Computed values

Calculations on Tl2TeCl6 (space group Fm-3m) with HSEsol yield a total magnetic moment per atom of 0.00 μB per atom.
Calculations on Rb2In3Br9 (space group P-3m1) with r2SCAN+rVV10 yield a volume per atom of 32.4 A^3/atom.